Computed values

## alumotantite (aluminium tantalate), partner: Ni(111)
DFT (r2SCAN) results
r²SCAN adhesion energy per unit area on nickel (111): 1.09 J/m2
r2SCAN wetting ratio with Ni(111): 0.25
r²SCAN-calculated excess energy per unit area of the interface with Ni(111): 2.44 J/m2